Calculated properties

PBEsol+D3(BJ) gives In2Pb7 (P-31m) a calculated energy band gap of 0.00 eV.
rev-vdW-DF2 gives Cr3MnSe8 (R-3m) (-4.5% biaxial strain in the (0001) plane) a calculated energy band gap of 0.00 eV.
HSE06 predicts that B2 IrAl (+2% uniaxial strain along [110]) has a calculated energy band gap of 0.00 eV.
HSE06 predicts that In3GaAl2Sb6 (Pmm2) has a calculated energy band gap of 0.85 eV.
In experiments on Kr (solid, Fm-3m), the band gap is 11.61 eV. MGGAC gives Kr (Im-3m) a calculated energy band gap of 9.26 eV.
HLE16 gives C5H5BrClN (Pca21) (at 0.5 GPa) a calculated energy band gap of 2.62 eV.
r²SCAN predicts that La4RuNi3 (Pmm2) (remark: doubtful: it relaxed to a cell whose proportions differ from the given one's by over 8%) has a calculated energy band gap of 0.00 eV.
revTPSS predicts that BeSiSb2 (Amm2) has a calculated energy band gap of 0.00 eV.
GW (G0W0@HSE06) predicts that CuHg2AlTe4 (Pmn21) (-3% uniaxial strain along [100]) has a calculated energy band gap of 0.81 eV.
sX-LDA gives ordered PtTe0.5Se0.5 (P4/mmm) a calculated energy band gap of 0.00 eV.
HSE06 predicts that Cs2HfBr5I (I4mm) has a calculated energy band gap of 3.89 eV.
HSEsol gives Ba3Al2In4 (C2/m) (on the lattice of Sr3Al2In4) a calculated energy band gap of 0.00 eV.
r²SCAN gives Co3CuAl4 (P2/m) (+3.6% uniaxial strain along [001], other dimensions held) a calculated energy band gap of 0.00 eV.
SCAN gives HfPd4Al3 (R-3m) (-3% biaxial strain in the (0001) plane) a calculated energy band gap of 0.00 eV.
HSE06+D3(BJ) predicts that C16H6S6 (C2/c) has a calculated energy band gap of 2.18 eV.
HSE06 predicts that Rb2SeCl4Br2 (I4/mmm) has a calculated energy band gap of 2.92 eV.